α-cristobalite SiO2(101) with 4.9 single silanols per nm², F atom (in HF, which has no bond to the surface; bonded to H; accepting 2 H bonds from O, donating an H bond to O) of reacted atomic F (turned into HF (with H from the slab, with no bond to the surface)), coverage 0.61 per nm² by r2SCAN+rVV10 (remark: other products may be lower) → bond length F-H 0.97 Å, shortest hydrogen-bond length from H to its acceptor (accepted from O) 1.81 Å, hydrogen-bond length from H to its acceptor (donated to O) 1.53 Å, height above the adsorbate-free surface's top heavy atom 0.9 Å